First-principles data

| Compound | Symmetry | Theory | Formation energy [eV/atom] |
|---|---|---|---|
| BiP6 | C2/m | MACE-MPA-0 (machine-learned potential) | 0.16 |